Simulation summary

Q: What does PBEsol give for rhombohedral Mo2NiAl3 (R-3m)?
A: The lowest optical phonon frequency at Γ (imaginary shown as negative) is 132.7 cm⁻¹.